Computed values

| Crystal | System | Method | Remark | Electronic contribution to the reaction energy [eV] | ΔrG at 200 °C, pi = 1 bar for every gas [eV] | ΔrG at 300 °C, pi = 1 bar for every gas [eV] | ΔrG at 400 °C, pi = 1 bar for every gas [eV] |
|---|---|---|---|---|---|---|---|
| the reaction MoO2Cl2(g) + H2(g) → Mo(s) + O2(g) + 2 HCl(g) | - | optB88-vdW//rev-vdW-DF2 | this method missed its lab check, putting depositions too far uphill | 5.61 | 4.96 | 4.82 | 4.69 |
| the reaction Ir(EtCp)(cod)(g) + 1/2 Si2Cl6(g) + 4 H2(g) → IrSi(s) + cyclo[C(CHCH3)CHCHCHCH](g) + 2 C2H4(g) + C2H2(g) + 2 CH4(g) + 3 HCl(g) | cod: 1,5-cyclooctadiene | rev-vdW-DF2 | this method missed its lab check, putting depositions too far uphill | 2.95 | -0.36 | -1.05 | -1.73 |
| reaction 17 CuAl2(s) + Cu(acac)2(g) → 4/3 Al2O3(s) + 10/3 Al4C3(s) + 18 CuAl(s) + 7 H2(g) | acac: acetylacetonate | optB88-vdW//rev-vdW-DF2 | this method missed its lab check, putting depositions too far uphill | -19.95 | -23.18 | -23.49 | -23.81 |
| reaction Ru(MeCp)2(g) + 17/2 CH3OH(g) → Ru(s) + 17/2 CO(g) + 12 CH4(g) | - | rev-vdW-DF2 | this method missed its lab check, putting depositions too far uphill | 0.54 | -8.00 | -9.52 | -11.03 |
| reaction 5/3 Al(C2H5)3(g) + 1/2 [CoCl2]2(g) → CoAl(s) + 2/3 AlCl3(g) + 5 C2H4(g) + 5/2 H2(g) | - | rev-vdW-DF2 | this method missed its lab check, putting depositions too far uphill | 0.49 | -3.66 | -4.37 | -5.09 |
| reaction WOCl4(g) + 7 SiHCl3(g) → WSi2(s) + 4 SiCl4(g) + SiCl3OH(g) + 6 HCl(g) | - | optB88-vdW//rev-vdW-DF2 | this method missed its lab check, putting depositions too far uphill | 1.83 | 0.37 | 0.07 | -0.23 |
| the reaction Co(CO)4(g) + SiH2Cl2(g) → CoSi(s) + 4 CO(g) + 2 HCl(g) | - | rev-vdW-DF2 | this method missed its lab check, putting depositions too far uphill | 2.56 | -0.07 | -0.58 | -1.07 |
| Ni(CO)4(g) + 4 SiH3Cl(g) → NiSi2(s) + 2 SiCl2(g) + 4 CO(g) + 6 H2(g) | - | rev-vdW-DF2 | this method missed its lab check, putting depositions too far uphill | 4.04 | -0.56 | -1.41 | -2.27 |
| reaction CoCp(CO)2(g) + 2 SiH3N(CH3)2(g) → CoSi2(s) + 2 CH3NCH2(g) + 5/2 C2H2(g) + 2 CO(g) + 4 H2(g) | - | rev-vdW-DF2 | this method missed its lab check, putting depositions too far uphill | 8.19 | 2.50 | 1.49 | 0.46 |
| the reaction RuCp2(g) + 1/2 Si2H6(g) → RuSi(s) + 2 CpH(g) + 1/2 H2(g) | - | RPBE//rev-vdW-DF2 | this method missed its lab check, putting depositions too far uphill | -1.27 | -1.95 | -2.10 | -2.25 |
| reaction Ir(CH2CHCH2)3(g) + 3/2 chd(g) → Ir(s) + 3/2 C6H6(g) + 3 CH3CHCH2(g) | chd: 1,3-cyclohexadiene | rev-vdW-DF2 | this method missed its lab check, putting depositions too far uphill | -2.55 | -4.34 | -4.69 | -5.04 |
| reaction Rh(acac)(CO)2(g) + 19/2 O3(g) → Rh(s) + 3 CO2(g) + 4 CO(g) + 19/2 O2(g) + 7/2 H2O(g) | acac: acetylacetonate | optB88-vdW//rev-vdW-DF2 | this method missed its lab check, putting depositions too far uphill | -28.82 | -35.58 | -36.96 | -38.31 |
| reaction Ru(acac)2(CO)2(g) + 6 Al(CH3CH(CH2)CH3)3(g) → RuAl6(s) + 2 CH3CCC(CH3)O(g) + 7 CH3CH(CH3)CH3(g) + 11 CH3C(CH2)CH3(g) + 2 CO(g) + H2(g) + 2 H2O(g) | acac: acetylacetonate | RPBE//rev-vdW-DF2 | this method missed its lab check, putting depositions too far uphill | 1.63 | -12.97 | -15.77 | -18.55 |
| the reaction Ru(dmpd)2(g) → Ru(s) + 17/2 C(s) + 11/2 CH4(g) | dmpd: 2,4-dimethylpentadienyl | RPBE//rev-vdW-DF2 | this method missed its lab check, putting depositions too far uphill | -5.35 | -8.43 | -9.01 | -9.56 |
| the reaction 2 Co(CH2CHCH2)(CO)3(g) + SiHCl3(g) → Co2Si(s) + C2H4(g) + 2 C2H2(g) + 6 CO(g) + 3 HCl(g) | - | rev-vdW-DF2 | this method missed its lab check, putting depositions too far uphill | 10.65 | 3.77 | 2.49 | 1.22 |
| reaction 7 AlH3(N(CH3)3)(g) + TiBr4(g) → Al3Ti(s) + 4 AlH2Br(g) + 7 N(CH3)3(g) + 13/2 H2(g) | - | RPBE//rev-vdW-DF2 | this method missed its lab check, putting depositions too far uphill | 0.91 | -5.62 | -6.86 | -8.09 |
| reaction 11/2 AlH3(N(CH3)3)(g) + TaF5(g) → Al3Ta(s) + 5/2 AlHF2(g) + 11/2 N(CH3)3(g) + 7 H2(g) | - | optB88-vdW//rev-vdW-DF2 | this method missed its lab check, putting depositions too far uphill | -0.55 | -5.96 | -7.00 | -8.05 |
| reaction TaBr5(g) + 3/2 Si3H8(g) → TaSi2(s) + 5/2 SiBr2(g) + 6 H2(g) | - | RPBE//rev-vdW-DF2 | this method missed its lab check, putting depositions too far uphill | 1.73 | -1.93 | -2.61 | -3.30 |
| reaction Ir(EtCp)(cod)(g) + Al(CH3)3(g) → IrAl(s) + 18/7 cyclo[C(CCH2)CHCHCHCH](g) + 51/7 H2(g) | cod: 1,5-cyclooctadiene | rev-vdW-DF2 | this method missed its lab check, putting depositions too far uphill | 6.93 | 0.42 | -0.61 | -1.67 |
| reaction Cu(P(CH3)3)(acac)(g) + 3/2 [Al(N(CH3)2)3]2(g) + 7/2 H2(g) → CuAl2(s) + Al(N(CH3)2)2(acac)(g) + P(CH3)3(g) + 7 HN(CH3)2(g) | acac: acetylacetonate | r2SCAN+rVV10//rev-vdW-DF2 | this method missed its lab check, putting depositions too far uphill | 1.81 | -0.78 | -1.40 | -2.01 |
| reaction MoO2Cl2(g) + 5/3 Si3H8(g) → MoSi2(s) + SiCl2(g) + 2 SiO(g) + 20/3 H2(g) | - | rev-vdW-DF2 | this method missed its lab check, putting depositions too far uphill | 0.85 | -3.24 | -4.01 | -4.78 |
| reaction 3/4 CoSi(s) + SiH3Cl(g) → 3/4 CoSi2(s) + 1/4 SiCl4(g) + 3/2 H2(g) | - | r2SCAN+rVV10//rev-vdW-DF2 | not checked against measurements | -0.36 | -0.69 | -0.75 | -0.82 |
| the reaction Al(C2H5)3(g) + RuO4(g) → RuAl(s) + 3/2 C2H4(g) + 3/2 C2H6(g) + 2 O2(g) | - | r2SCAN+rVV10//rev-vdW-DF2 | this method missed its lab check, putting depositions too far uphill | 1.60 | -0.38 | -0.77 | -1.16 |
| reaction Ni(iPr-amd)2(g) → Ni(s) + 2 CH3CH(CH3)NC(CH3)NC(CH3)CH3(g) + H2(g) | iPr-amd: N,N'-diisopropylacetamidinate | r2SCAN+rVV10//rev-vdW-DF2 | this method missed its lab check, putting depositions too far uphill | 1.05 | -0.97 | -1.32 | -1.67 |